DFT results

Formula & Space group & Functional & Remark & Magnetization M [Bohr magnetons per atom] \\
\hline
strontium bismuth scandium oxide Sr₂BiScO₆ & P2₁/c & r²SCAN+rVV10 & - & 0.00 \\
KZn(SO4)F & C2/c & r2SCAN meta-GGA & - & 0.00 \\
calcium platinum phosphide CaPtP & P-6m2 & r2SCAN meta-GGA & - & 0.00 \\
LiCl & P63mc & r²SCAN+rVV10 & - & 0.00 \\
cesium tin bromide Cs₂SnBr₆ & Fm-3m & HSE06 hybrid DFT & - & 0.00 \\
intermetallic SrCa₂Ga₄ & Immm & r2SCAN meta-GGA & - & 0.00 \\
Ag9AlS6 & P1 & r2SCAN meta-GGA & - & 0.00 \\
barium yttrium telluride BaY₂Te₄ & Pnma & HSE06 hybrid DFT & - & 0.00 \\
La2Si3O9 & P-1 & r²SCAN0 & - & 0.00 \\
ScTiN2 & R-3m & DFT (PBEsol) & - & 0.00 \\
alpha-Eu₂GeS₄ & - & r2SCAN meta-GGA & the magnetic order is undecided & 2.00 \\
SrLaMnNbO₆ & Pc & r2SCAN meta-GGA & - & 0.00 \\
Ca₄SmO(BO₃)₃ & Cm & r2SCAN meta-GGA & 4f moments left out & 0.00 \\
thallium terbium chloride TlTbCl₄ & C2/c & r²SCAN+rVV10 & 4f moments left out & 0.00 \\
zinc zirconium nitride ZnZr₈N₄ & I4/m & r2SCAN meta-GGA & - & 0.00 \\
intermetallic Pd₂Bi & I4/mmm & r2SCAN meta-GGA & - & 0.00 \\